First-principles data

InF3(01-12), reaction In(py)* + pyridine(g) → In(py)2* (py = pyridine) at a top In atom (originally bonded to 6 F), 1.17 nm² cell
functional: RPBE//r2SCAN+rVV10
remark: not checked against measurements; a state may be metastable; crowded by its periodic images
ΔE_uptake of the ligand: -0.09 eV

Cu₂O(100) with 5.6 bridging OH/nm² (model of native copper oxide), reaction O-H* + Ru(tmm)(CO)3 → O-Ru(CO)3(tmm·H)* (Ru(tmm)(CO)3 = tricarbonyl(trimethylenemethane)ruthenium) at a full inhibitor layer of acetylacetone (enol) (bound by Hacac + OH* → C5H7O2* + H2O; 2.8 per nm²), less one molecule per cell,, lateral cell area: 1.43 nm²
functional: optB88-vdW//r2SCAN+rVV10
remark: not checked against measurements
transition-state energy referenced to the reactants at infinite separation: 0.53 eV
activation barrier from the adsorbed state: 1.33 eV
change in transition-state energy due to the inhibitor (inhibited − uninhibited, most favorable site on each): 0.36 eV
ΔEr for forming the adsorbed products from the non-interacting reactants: -0.14 eV

a Si vacancy near the interface of SiO2 on Si(001) (model 3), 8.8 Å into the Si from interface 2, at a site bonded to 4 Si, Fermi level at the VBM of Si, against Si
functional: HSE06
remark: one site in one model; the defect moves or rebonds away from this site; not checked against measurements
formation energy (q = -1): 4.65 eV

amorphous Si₃N₄ with NH₂ and NH surface densities of 4.3 and 4.3 nm⁻², etch step (*N)2SiF2 + HF(g) + H2O(g) → (*N)SiF3 + *NH + H2O(g) (HF breaking the Si-N back bond, with H2O as the proton's relay; once the site has reacted with 1 HF), Si center, neighbors before reaction F (1.59 Å), F (1.61 Å), N (1.73 Å) and N (1.75 Å), scission of the 1.73 Å bond, 1.16 nm² cell
functional: RPBE//r2SCAN+rVV10
remark: not checked against measurements; its edge-sharing tetrahedra may be unusually reactive; one patch of a glass that a learned potential made; one site of one small amorphous model; the surface is metastable, as it has a lower form
net energy change from isolated reactants to isolated products: 0.42 eV
ΔE (separated reactants → adsorbed products): 0.23 eV

Si–O bond-breaking step in the wet etching of SiO₂ (modeled by the Si(OSiH₃)₂F-OSiH₃ cluster) by aqueous HF with HCl, 3 additional explicit water molecules, 1 M preassociated etchant, associative pathway
functional: ωB97M-V/C-PCM//B3LYP-D4
remark: this method missed its lab check; in ωB97M-V/SMD it lies below a neighboring minimum, so is no barrier from that side
ΔG(TS3, Si–O cleavage) vs. separated reactants at 25 °C: 45.0 kJ mol⁻¹

the reaction CH3NH2* → CH3* + NH2* on N-terminated ε-TaN(10-11)
functional: rev-vdW-DF2
TS C···N distance (bond cleavage): 1.96 Å
transition-state imaginary-mode wavenumber with immobile slab atoms, sign dropped: 667 cm^-1
total net Bader charge of the adsorbed species in the TS geometry: -0.29 e
zero-point energy correction to the forward activation energy: -0.16 eV

initially bare AlN(101̄0) surface at HCl coverage of 6.5 nm⁻², removal of one surface atom as NH3(g), lateral cell area of 0.93 nm²
functional: RPBE//r2SCAN+rVV10
remark: not checked against measurements; an upper bound
ΔE_removal at the most favorable site found, with any ligands drawn from the surface: 3.69 eV

Si at the Σ17 (530)/[001] STGB of body-centered cubic Mo, 1 solute atom per 0.87 nm²
functional: PBEsol
remark: only its sign in r2SCAN was checked against measurements
Δ(2γ_int) per solute atom in the Rice-Wang model, solute at its most stable site on either fracture surface (negative = embrittling): -1.06 eV

H-covered Si(001)-2×1, calculated in a cell of four dimers, reaction H* + H* → H2(g) (recombinative desorption) at the two atoms of one dimer (Si-H and Si-H), 1.18 nm² cell
functional: HSE06-D3(BJ)//r2SCAN+rVV10 with a ωB97M-V cluster correction
remark: not checked against measurements
overall reaction energy, products separated: 2.30 eV
ΔE_rxn (adsorbed products, before desorption): 2.22 eV
desorption energy of the gaseous product: 0.08 eV

gas-phase ion-pair formation e⁻ + Ge(OEt)2 → Ge(OEt)⁺ + OEt⁻ + e⁻
functional: r2SCAN-D4//ωB97X-D3(BJ)
remark: not checked against measurements
thermochemical onset at 0 K: 8.71 eV

MgCl₂(101̄4) surface, reaction Mg(PMe3)2* + 2 Cl* → Mg vacancy + MgCl2(PMe3)2(g) at a top Mg atom (originally bonded to 5 Cl), lateral cell area of 1.56 nm²
functional: HSE06-D3(BJ)//r2SCAN+rVV10
remark: not checked against measurements; a state may be metastable
ΔE_des of the etch product: 2.82 eV

bare Ru(0001) slab, C atom (bonded to H, O and C, and to Ru of the surface) of intact adsorbed benzaldehyde, surface coverage 0.99 nm⁻²
functional: RPBE ΔSCF on r2SCAN+rVV10 geometries
remark: not checked against measurements
core-level C 1s binding-energy shift (relative to C bonded to H, O and C in gaseous benzaldehyde, after adding the adsorbate-free surface's work function): -2.88 eV

an O vacancy near the interface of Al2O3 on 4H-SiC(0001), 4.3 Å into the amorphous Al2O3 from interface 2, the C face, (000-1), of 4H-SiC against Al2O3, at a site bonded to 3 Al
functional: HSE06
remark: one site in one model; not converged with the cell's size; a lower structure may be missing; this method missed its lab check
E(+2/0) − EV in terms of the 4H-SiC valence band edge: 1.52 eV
ε(+2/0) relative to the conduction band minimum of 4H-SiC, measured downward: 1.61 eV
thermodynamic charge-state transition energy (+2/0) measured from the valence band top of amorphous Al₂O₃: 3.58 eV
E_CBM(a-Al₂O₃) − ε(+2/0): 1.86 eV

free pair of neutral scandium and iridium atoms, lowest state identified, atoms colliding head-on, vs. initial relative kinetic energy
functional: scalar-relativistic PBE0
remark: not checked against measurements; lacks spin-orbit coupling, which matters here
internuclear separation at closest approach for E = 1 eV: 1.571 Å
internuclear separation at closest approach for E = 3 eV: 1.528 Å
internuclear separation at closest approach for E = 10 eV: 1.425 Å
internuclear separation at closest approach for E = 30 eV: 1.272 Å
internuclear separation at closest approach for E = 100 eV: 1.056 Å

amorphous In-Zn-O with In:Zn = 1:1, O atom (neighbours Zn at 2.00 Å (which has 4 O), Zn at 2.06 Å (4 O), In at 2.16 Å (6 O), In at 2.32 Å (5 O)), defect-free quenched configuration #2, spectral broadening 1 eV, measured ZnO peak used as the energy calibration standard
functional: r2SCAN with half a core hole
remark: not checked against measurements; a learned potential made the glass
O K-edge σ_abs at peak 1 of 3: 1.02 Mb
O K-edge XAS peak cross-section (peak 2 of 3): 1.23 Mb
σ_peak (O K-edge XAS, peak 3 of 3): 0.78 Mb

WF6 adsorbed on bare monoclinic HfO2(-111), coverage 0.76 per nm², reacted: split into WF5 (on Hf and O) and F (on Hf), 1 W-F bond opened
functional: r2SCAN+rVV10
remark: not checked against measurements; other products may be lower
reactive adsorption energy relative to the gas-phase molecule (negative = exothermic): -3.06 eV

I adlayer on the Si-terminated TaSi₂(101̄2) surface, simulation cell of 1.53 nm² in the surface plane
functional: rev-vdW-DF2
work function at a coverage of 0.7 per nm²: 4.77 eV
mean Bader partial charge summed over each adsorbate, at 0.7 adsorbates per square nanometer: -0.39 e
work function at a coverage of 2.6 per nm²: 4.45 eV
mean Bader partial charge summed over each adsorbate, at 2.6 adsorbates per square nanometer: -0.40 e
work function at a coverage of 3.9 per nm²: 4.31 eV
mean Bader partial charge summed over each adsorbate, at 3.9 adsorbates per square nanometer: -0.39 e

amorphous Ta₂O₅ with a surface OH concentration of 4.7 per nm², reaction O-H* + Ti(NMe2)4 → O-Ti(NMe2)3* + HNMe2 (first ligand exchange), 1.27 nm² slab cell
functional: r2SCAN+rVV10
remark: one patch of a glass that a learned potential made
ZPE correction to the adsorption energy of the unreacted adsorbed state: 0.01 eV
change in zero-point energy from the separated reactants to the separated products: 0.05 eV

zinc-blende GaAs (F-43m), interstitial Ir, net spin 2 μB at charge +1 and 1 μB at charge 0, in a metastable form at charge +1
functional: r2SCAN
remark: the spin is unsure; such values missed their lab check
effective phonon frequency ħΩ for charge state +1 in the +1/0 configuration coordinate diagram: 9 meV
relaxation energy in charge state 0, from the equilibrium geometry of charge state +1: 0.22 eV
electron–phonon coupling strength (Huang–Rhys factor) in charge state 0, from the geometry of charge state +1: 19
effective phonon frequency ħΩ for charge state 0 in the +1/0 configuration coordinate diagram: 11 meV
photoluminescence linewidth at 0 K for recombination of a conduction-band electron with the defect in charge state +1: 0.08 eV

OH-terminated amorphous SiO₂ (4.1 OH nm⁻²), reaction O-H* + CoCp2 → O-Co(C5H5)* + CpH (CoCp2 = bis(cyclopentadienyl)cobalt) at a full inhibitor layer of acetic acid (bound by AcOH + OH* → C2H3O2* + H2O; 3.4 per nm²), 1.45 nm² supercell, gas pressure 10 Pa
functional: transition-state theory on optB88-vdW//r2SCAN+rVV10
remark: not checked against measurements; an unconfirmed saddle; one patch of a glass that a learned potential made; the slab has a lower form; with estimated vibrations
lg(r_net / s⁻¹) per site, competing pathways excluded, T = 150 °C: -8.9
lg(r_net / s⁻¹) per site, competing pathways excluded, T = 250 °C: -7.4
lg(r_net / s⁻¹) per site, competing pathways excluded, T = 350 °C: -6.4

MoO₂Br₂···Si(NH₂)(OSiH₃)₃ reactant complex on the gas-phase pathway to MoO₂(NH₂)Br + SiBr(OSiH₃)₃, singlet; second reactant: a molecular model of an amino group on oxide; surface modeled: silicon oxynitride
functional: PW6B95-D3(BJ)//ωB97X-D3(BJ)
remark: not checked against measurements
ΔH(298 K) relative to separated reactants: -88.9 kJ mol⁻¹

Ir(acac)3 adsorbed on Ir(111) precovered with 1.2 acac per nm², 1.61 nm² cell, acac: acetylacetonate
functional: rev-vdW-DF2
shortest C–Ir bond length between adsorbate and surface: 2.15 Å
shortest O–Ir bond length between adsorbate and surface: 2.11 Å
d_max(C-C) within the adsorbate: 1.52 Å
r_max(Ir–O), adsorbate-internal bonds: 2.08 Å
r_max(C–O), adsorbate-internal bonds: 1.45 Å

gaseous SiMe(OEt)2, name: diethoxo(methyl)silicon
functional: ωB97X-D3(BJ)
central atom–ligand distance d(Si–C): 1.864 Å
central atom–ligand distance d(Si–O): 1.652 Å
angle between the Si–C and Si–O bonds: 106 deg
∠O–Si–O: 113 deg

amorphous InGaZnO4 of low density (5.53 g/cm³), H atom (neighbours Zn at 1.66 Å (which has 4 O), In at 1.87 Å (4 O); nearest O at 2.50 and 2.51 Å) at interstitial H (charge -1; as H on metal; nearest metals Zn at 1.7 Å, In at 1.9 Å, Zn at 3.0 Å, Ga at 3.3 Å and Ga at 3.5 Å)
functional: LAK on r2SCAN geometries
remark: such values missed their lab check, which had only other elements; a learned potential made the glass; usually not the lowest form at this charge
C_Q(²H): 0.066 MHz
quadrupolar asymmetry: 0.36